Computed values

Ag1 Pt1 Y1 (P2_1/m, no. 11) by BEEF-vdW → density of states within about 0.4 eV of the Fermi level 0.471 states/eV per atom